Calculated properties

Q: What does r²SCAN give for rhombohedral intermetallic SrPdZnGa in #160?
A: The Ga 4p PDOS per atom integrated over occupied states is 3.0 and the occupied Ga 4p band center relative to the Fermi level is -2.11 eV.